| Crystal | Space group | Case | Functional | Result |
|---|---|---|---|---|
| CdAlBiS (cadmium aluminum bismuth sulfide) | R3m, no. 160 | - | r2SCAN | formation enthalpy -0.44 eV/atom |
| CuInSiTe3Se | P1, no. 1 | - | SCAN+rVV10 | theoretical smallest valence-to-conduction band gap at the same k-point 1.124 eV |
| Pb2Fe2OS2F2 | I4/mmm | -3% biaxial strain in the (001) plane, other dimensions held | PBEsol | magnetization M 0.66 Bohr magnetons per atom |
| Sr2LaTaO6 (strontium lanthanum tantalum oxide) | C2/m, no. 12 | - | HSE06 | theoretical smallest valence-to-conduction band gap at the same k-point 5.455 eV; hole eff. mass (directional harmonic avg.) 2.937 m_e |
| Ruddlesden–Popper Sr3Ti2O7 | - | (001) in-plane biaxial strain of +1.6% | MACE-MPA-0 (machine-learned potential) | E(ε) − E(0) 5.342 meV atom⁻¹; avg. in-plane stress (+ = tension) 3.889 GPa |
| magnesium silicofluoride (MgSiF6) | Fm-3m, no. 225 | - | HSE06 | theoretical smallest valence-to-conduction band gap at the same k-point 9.906 eV |
| MgAg2SnTe4 (magnesium silver tin telluride) | I-4, no. 82 | +1.2% strain applied along the [100] axis | HSE06 | theoretical energy band gap 1.12 eV |
| Cs2TeI4 | I4/mmm | - | HISS | bulk elastic modulus 7 GPa |